DFT results

compound; symmetry; theory; result
ZnNiAs; F-43m; phonons alone in PBEsol, at 300 K; electron mean free path at 300 K 7.5 nm
ZnLi4P2; R-3m; a learned potential, at 300 K with vibrations, on a structure that the potential relaxed and DFT didn't; mean atomic volume at T = 300 K from a machine-learned force field with lattice vibrations 14.58 Å³/atom
MoWTe4; P-6m2; HSE06; calculated band gap E_g 1.15 eV
MnMoW2B4; Pmm2; r2SCAN; enthalpy of formation -0.44 eV per atom
Ti2CoCsO6; Immm; HSE06; calculated direct band gap 3.43 eV
BiRh2CsAs; P4/nmm; r2SCAN; enthalpy of formation -0.52 eV per atom
Ni2BeSi2; P-3m1; r2SCAN; transport spin polarisation P_t (negative for minority spin) 0.0 %
TbB2C2; P4/mbm; r2SCAN; enthalpy of formation -0.54 eV per atom